Calculated properties

InGaZnO$_{4}$ (amorphous, low density, 4.75 g/cm³), O atom (bonded to 1 In and 2 Zn at 1.84 to 2.07 Å), pristine, quenched model 3
functional: LAK on r²SCAN geometries
remark: such values missed their lab check; a learned potential made the glass
electric quadrupole coupling constant C_Q of the O-17 nucleus: 4.34 MHz